Simulation summary

| crystal | space group | case | method | remark | result |
|---|---|---|---|---|---|
| nickel at the coincidence-lattice interface of rhodium (111) with the nitrogen-terminated (111) face of TiN | - | one solute atom per 1.00 nm², matched at 16:13 surface cells, rotated by 13.9°, TiN strained by -0.4% and -0.4% | RPBE | the same calculation in r2SCAN missed its lab check; an idealized interface, with no sites tried inside the TiN | solute-induced change in the work of separation per solute atom in the Rice-Wang model, solute on the Rh side after fracture (negative = embrittling) 0.26 eV |
| V<sub>2</sub>N | P-31m | palladium on the vanadium site, rich limits set by the pure elements or spontaneous vacancies, ignoring other compounds | optB86b-vdW on r²SCAN geometries | not checked against measurements | Pd impurity formation energy in the V-rich limit, referenced to bulk Pd 2.92 eV; Pd impurity formation energy in the N-rich limit, referenced to bulk Pd 1.27 eV |
| corundum (Al<sub>2</sub>O<sub>3</sub>) | - | complex formed by chlorine on the oxygen site and silicon on the aluminum site, charge -1, spin 1/2, about C1 symmetry, nucleus: Al with 5 O at 1.80 to 1.99 Å and 1 Cl at 2.13 Å, 4.49 Å from the atom with the most spin | HSE06 | - | quadrupole coupling constant C<sub>Q</sub>(²⁷Al) -4.87 MHz; EFG asymmetry (V<sub>xx</sub> − V<sub>yy</sub>)/V<sub>zz</sub> 0.57; net unpaired spin inside the atomic Voronoi polyhedron 0.009 electrons; integrated s spin density inside the atomic PAW sphere 0.002 electrons; p-orbital spin population in the atom's PAW sphere 0.003 electrons; d-projected spin magnetization within the atom's PAW sphere 0.001 electrons |
| WN | Pm-3m | Fe migration by the interstitial mechanism | RPBE on r²SCAN geometries | - | μ(Fe) at the transition state 0.41 Bohr magnetons |
| β-Si<sub>3</sub>N<sub>4</sub> | - | complex formed by magnesium on the silicon site and a silicon-on-nitrogen antisite defect, charge -2, spin 1/2, on the N site with 3 Si at a mean 1.74 Å, about Cs symmetry, nucleus: N with 3 Si at 1.69 to 1.78 Å, 2.83 Å from the atom with the most spin, mean of 2 alike | r²SCAN on HSE06 geometries | - | ¹⁴N NQCC -2.30 MHz; net unpaired spin inside the atomic Voronoi polyhedron 0.063 electrons |
| c-In<sub>2</sub>O<sub>3</sub> | - | complex formed by germanium on the indium site and magnesium on the indium site, charge +1, spin 1/2, on the In site with 6 O at a mean 2.18 Å and the In site with 6 O at a mean 2.19 Å, about C1 symmetry, nucleus: In with 6 O at 2.11 to 2.29 Å, 2.29 Å from the atom with the most spin | HSE06 | a lower, rearranged state exists; the isotropic part lacks core polarization | principal ¹¹⁵In hyperfine coupling constant of smallest magnitude -60.2 MHz; principal ¹¹⁵In hyperfine coupling constant of intermediate magnitude -61.7 MHz; principal ¹¹⁵In hyperfine coupling constant of largest magnitude -68.0 MHz |
| reactant complex of the gas-phase reaction Ru(dmpd)2 + C6H5OH → Ru(OC6H5)(dmpd) + Hdmpd | - | singlet; second reactant: a molecular model of a phenolic hydroxyl; surface modeled: an oxidised carbon mask, or a resist; Hdmpd: 2,4-dimethyl-1,3-pentadiene, dmpd: 2,4-dimethylpentadienyl | ωB97M-V//ωB97X-D3(BJ) | not checked against measurements | H(298 K) − ΣH(free reactants, 298 K) -35.9 kJ mol⁻¹ |
| WC-type TaN | - | diffusion of the Ni<sub>Ta</sub>-V<sub>Ta</sub> complex, path: the lowest for long-range travel within one plane | PBEsol | not checked against measurements | migration barrier E<sub>m</sub> 2.95 eV |
| bare (100)-oriented germanium surface with asymmetric dimers in a primitive (2×2) pattern | - | Si atom (bonded to 3 Cl and Si, and to Ge of the surface) of intact adsorbed Si2Cl6, coverage 0.78 per nm² | r²SCAN ΔSCF on r²SCAN+rVV10 geometries | its lab check passed, but had no case like this; at best metastable, as a reacted form is lower | binding energy E<sub>b</sub> of the silicon 2p3/2 level with respect to the vacuum level of the surface without adsorbates (calibrated to one measured line) 106.45 eV |
| α-cristobalite SiO<sub>2</sub>(101) with 4.9 Q³ silanols/nm² | - | C atom (in C5H12CuNO; bonded to H, O and 2 C) of the adsorbed product of the step O-H* + Cu(dmap)2 → O-Cu(dmap)* + Hdmap (dmap = 1-dimethylamino-2-propoxo), coverage 0.61 per nm² | PBEsol ΔSCF on r²SCAN+rVV10 geometries | its lab check passed, but had no case like this; the product may have lower forms | binding energy E<sub>b</sub> of the carbon 1s level with respect to the vacuum level of the surface without adsorbates (calibrated to one measured line) 292.45 eV |
| ZnO | - | complex formed by silver on the zinc site and hydrogen in an interstitial position, charge +1, spin 1/2, about Cs symmetry, nucleus: O with 3 Zn at 1.94 to 2.01 Å and 1 Ag at 2.02 Å, 2.02 Å from the atom with the most spin, mean of 2 alike | DD-PBE0 on HSE06 geometries | sensitive to the k-mesh | isotropic hyperfine interaction with the oxygen-17 nucleus -17.0 MHz; ¹⁷O anisotropic hfi parameter (A∥ − a)/2 -24.5 MHz; ¹⁷O nuclear quadrupole coupling e²Qq/h -2.67 MHz; net unpaired spin inside the atomic Voronoi polyhedron 0.146 electrons |
| an antiparallel bilayer of MgCl2 on GaS in AbbA BaC stacking | - | sites lettered from the bottom, anions in capitals, strained to a common lattice | r²SCAN+rVV10 | not checked against measurements | interlayer gap Δz between the interfacial atomic planes 3.187 Å; electrostatic potential of the top vacuum region relative to the bottom one 86.5 mV; ω<sub>shear</sub> (rigid layers) 17.9 1/cm; interlayer breathing mode frequency in the rigid-layer approximation 37.2 1/cm; transferred electron density Δn (bottom layer → top layer) -2.12 ×10¹² cm⁻² |
| an O vacancy with added F near the interface of Al2SiO5 on GaN(0001) | - | 0.8 Å into the amorphous Al2SiO5 from interface 1, the Ga face, (0001), of GaN against Al2SiO5 | HISS | one site in one model; shallow levels aren't counted | stable charge state q for E<sub>F</sub> anywhere in the GaN band gap 1 e |
| gas-phase ion-pair formation e⁻ + MnCp(CO)2(N2) → MnCp(CO)(N2)⁻ + CO⁺ + e⁻ | - | - | ωB97M-V//ωB97X-D3(BJ) | not checked against measurements; the double hybrid and the other functionals disagree; spin-contaminated | thermochemical threshold at 0 K 15.07 eV |
| Pd | Fm-3m | fluorine diffusing interstitially | PBEsol on rescaled r²SCAN geometries | not checked against measurements; run without spin, though r2SCAN would give the crystal moments | migration barrier for 3D diffusion without ZPE correction 0.33 eV; 3D diffusion barrier with r2SCAN zero-point correction 0.32 eV |
| Al<sub>3</sub>Zr | I4/mmm | free-standing [110] NW (diameter 0.56 nm), D023 structure, 8 atoms per repeat, as Al6Zr2, 300 K, current along the wire | r2SCAN | not checked against measurements; partly reconstructed from the ideal cut; magnetic here, unlike the bulk, perhaps spuriously | ballistic Landauer conductance 2.20 G₀; area-normalized ballistic conductance 0.702 ×10¹⁵ S/m²; conductance per unit cross section relative to bulk in the ballistic limit 1.63; bulk-normalized conductivity (CRTA, same τ as bulk) 2.00; percentage of ballistic conductance carried by majority-spin electrons 68 % |
| cyclo[C(CH<sub>3</sub>)CH(SiI)CHCHCH] on the Sc/Si-terminated ScSi(010) surface (c < a < b setting) | - | - | rev-vdW-DF2 | an adsorbate has partly split; some starts fell apart, so it may be short-lived | internal C-Si bond length of the adsorbate 2.01 Å; internal Si-I bond length of the adsorbate 2.95 Å |
| zircon-type ZrSiO<sub>4</sub> | - | yttrium on the zirconium site, charge 0, spin 1/2, about C1 symmetry, nucleus: O with 1 Si at 1.66 Å and 2 Zr at 2.22 to 2.29 Å, 2.32 Å from the atom with the most spin | r²SCAN on HSE06 geometries | the defect's images may have set the spin's place; the sign means little, as η is near 1 | ¹⁷O nuclear quadrupole coupling e²Qq/h 3.81 MHz |
| aqueous conversion of [MoO2(C3H2O4)(C3H3O4)(OH)]²⁻ (distorted octahedral, singlet, ligand bound by 3 carboxyl O, protonated at carboxyl O) to [MoO2(C3H2O4)2]²⁻ (octahedral, singlet, ligand bound by 4 carboxyl O) | - | balanced by liquid water; ligand, in any protonation state: malonate | PBE0-D3(BJ)/SMD//B3LYP-D4 with no outer waters | not checked against measurements | ΔG⦵ at 25 °C -4.1 kJ mol⁻¹ |
| monoclinic ZrO<sub>2</sub> | - | complex formed by silicon on the zirconium site and silicon on the zirconium site, charge +1, spin 1/2, about C1 symmetry, nucleus: Zr with 7 O at 2.05 to 2.26 Å, 2.21 Å from the atom with the most spin | DD-PBE0 on HSE06 geometries | - | e²qQ/h (⁹¹Zr) -42.7 MHz; net unpaired spin inside the atomic Voronoi polyhedron -0.012 electrons |
| the reaction Zn(C2H5)2* → Zn(C2H5)* + C2H5* on Mo(110) precovered with 2.3 acac per nm² | - | 1.75 nm² cell, acac: acetylacetonate | harmonic transition-state theory on r²SCAN+rVV10//rev-vdW-DF2 | the same calculation in rev-vdW-DF2 missed its lab check on clean surfaces' barriers; it may split as it lands; the layer has a lower arrangement that the search missed; may be too fast, as any rise to the separated fragments isn't counted | log10(k<sub>f</sub>/s⁻¹) at 200 °C 9.8; log10(k<sub>f</sub>/s⁻¹) at 300 °C 10.5; log10(k<sub>f</sub>/s⁻¹) at 400 °C 10.9 |
| cleavage of the Si–Si bond in the Si cluster model SiF<sub>3</sub>-SiH<sub>3</sub> by aqueous NH<sub>2</sub>O⁻ | - | 3 further explicit waters, etchant at 1 mol/L, associative path | DLPNO-CCSD(T)/CBS//B3LYP-D4 plus ωB97M-V/SMD solvation | this method missed its lab check; no saddle was found, so a constrained structure stands in for it | Gibbs energy of activation Δ‡G for TS1 measured from the isolated reactants (formation of the Si-N bond, 25 °C) 42.3 kJ mol⁻¹ |
| amorphous InGaZnO<sub>4</sub> with a low mass density of 5.24 g cm⁻³ | - | Zn atom (bonded to 3 O; to 4 O without the defect; 2.53 Å from the defect) at an O vacancy with one H 2.8 Å away (charge -1; as H on metal; the missing O was bonded to 2 Ga and 2 Zn; the metals nearest to the vacant site are Ga at 1.5 Å, Ga at 1.6 Å, Zn at 2.5 Å, Zn at 2.8 Å and Ga at 3.6 Å) | r2SCAN | not checked against measurements; a learned potential made the glass; metals trap two of the electrons, and in HSE06 such forms are almost never as stable as charge +1; without the cell's charged background, about 0.2 eV higher per unit of positive charge; with the core hole its sign may differ | initial-state Zn 1s core-level shift (CLS) from the mean Zn binding energy in the defect-free film 0.81 eV; Zn 1s binding energy shift in the initial-state approximation, relative to the same atom without the defect 0.13 eV |
| Ta2N | P-31m | S migration by the interstitial mechanism, at rest S takes a site of N and pushes that atom out, in the fastest direction, within the (001) plane, under 1 bar each of H2S and H2, as if the solution stayed dilute and no compound formed | r²SCAN+rVV10 + harmonic transition-state theory on rescaled r²SCAN geometries and vibrations | not checked against measurements; the lowest interstitial has a host atom off its site, which may take a high barrier to reach; in the undisturbed crystal it would dissolve less, bind to vacancies more strongly and perhaps move faster; one saddle of the network is mostly a move of host atoms, with an assumed prefactor; reaching this path from the most stable site may cost more | common logarithm of the permeability coefficient in atoms per metre per second at 100 °C -41.3; common logarithm of the permeability coefficient in atoms per metre per second at 400 °C -14.2; common logarithm of the permeability coefficient in atoms per metre per second at 800 °C -1.6 |
| gallium zinc oxide (amorphous, 2 Ga per 1 Zn) | - | Zn atom (bonded to 3 O; to 4 O without the defect; 2.72 Å from the defect) at an O vacancy (charge +2; the missing O was bonded to 3 Ga and 1 Zn; nearest metals Ga at 2.4 Å, Ga at 2.4 Å, Ga at 2.5 Å, Zn at 2.7 Å and Zn at 3.0 Å) | HSE06 on r²SCAN geometries | such values missed their lab check; a learned potential made the glass; includes a lasting rearrangement of the glass | QCC C_Q for Zn-67 59.8 MHz |
| aqueous cleavage of the Si-As bond of SiH2(OH)-AsH2 (a cluster model of arsenic-doped silicon) by F⁻ with NH4⁺ | - | 3 further explicit waters, etchant at 1 mol/L, its parts already together, associative path | ωB97M-V/C-PCM//B3LYP-D4 | this method missed its lab check; the change with temperature is unreliable | log10 of the per-bond transition state theory rate in s⁻¹ at 80 °C with 1 M preformed etchant complex 5.8 |
| gas-phase dissociative electron attachment e⁻ + ScEt2(NH2) → ScEt2 + NH2⁻ | - | - | ωB97M-V//ωB97X-D3(BJ) | not checked against measurements | thermochemical threshold at 0 K 3.79 eV |
| 4H-SiC | P6<sub>3</sub>mc | complex formed by boron on the carbon site and sulfur on the carbon site, in its lowest form at each charge | HSE06 | not checked against measurements | (0/-1) charge transition level above the VBM at -1.5% hydrostatic volume change 3.032 eV; (0/-1) charge transition level above the VBM at +1.5% hydrostatic volume change 2.985 eV; CTL (0/-1) referenced to the valence band edge, +2% in-plane biaxial strain on (001) 2.821 eV; Fermi level above E<sub>V</sub> at which the stable charge state changes between 0 and -1, for the lowest-energy defect orientation at -1% strain under uniaxial stress along [100] 2.939 eV; Fermi level above E<sub>V</sub> at which the stable charge state changes between 0 and -1, for the lowest-energy defect orientation at +1% strain under uniaxial stress along [100] 2.945 eV |
| Co | Fm-3m | kink in a densely packed, square-faceted step of type A on the (111) facet, unreconstructed, from the vicinal (659) surface with kinks 8.6 Å apart and terraces 8.1 Å wide, mean over the Co atoms with 7 neighbours within 2.94 Å | PBEsol | - | outward displacement from the bulk position normal to the vicinal surface -0.11 Å; mean bond-length relaxation (d − d<sub>bulk</sub>)/d<sub>bulk</sub> -2.0 %; ε<sub>d</sub> − E<sub>F</sub> (occupied states only) -2.02 eV; on-site magnetic moment m 1.81 Bohr magnetons |
| bare W(110) | - | Cl atom (in AlCl2; bonded to Al, and to W of the surface) of the adsorbed product of the step AlCl3 → AlCl2* + Cl*, coverage 0.88 per nm² | RPBE ΔSCF on r²SCAN+rVV10 geometries | not checked against measurements; the product may have lower forms | BE(Cl 2p3/2) + Φ(adsorbate-free surface) − BE(Cl 2p3/2, Cl bonded to Al in AlCl<sub>3</sub> gas) -3.07 eV |
| wurtzite AlN | P63mc | Ti on Al's site next to Zr on Al's site, charge +1, spin 1/2, about Cs symmetry, nucleus: N with 3 Al at 1.88 to 1.93 Å, 1 Ti at 2.05 Å and 1 Zr at 2.87 Å, 2.05 Å from the atom with the most spin | HSE06 | - | p-orbital spin population in the atom's PAW sphere 0.009 electrons |
| germanium-doped AlAs (F-43m) with a dopant concentration of 6.8×10²⁰ atoms/cm³ (3.12% of the aluminum replaced) | - | periodic array of neutral dopants, at the undoped r2SCAN lattice, no spin-orbit coupling | r2SCAN | not checked against measurements | theoretical bandgap shift upon doping, measured between the host-like band edges -0.006 eV |